| Formula | Functional | Remark | Result |
|---|---|---|---|
| single-layer α-In2Se3 (tetrahedral In down)/Nb2CS2 | r2SCAN+rVV10 | - | unrelaxed work of separation 0.263 J/m²; spacing 3.33 Å; work function of the contact 5.90 eV; change of vacuum level on adding the sheet 0.743 eV |
| TiN(100)/AlGaN2(010) [wurtzite (10-10)] Schottky contact, fit 2 | r2SCAN+rVV10 with HSE06 band edges | this method failed a lab check: a barrier's change between two metals on one substrate | electron barrier 1.92 eV; hole barrier 2.47 eV |